First-principles data

Bi at the fcc Cu Σ5 (310)[001] symmetric tilt GB, areal solute density 1/0.81 nm⁻² by RPBE (remark: the same calculation in r2SCAN missed its lab check) -> segregation energy at the most stable site, relative to a substitutional site in bulk Cu (negative = favorable segregation) -1.36 eV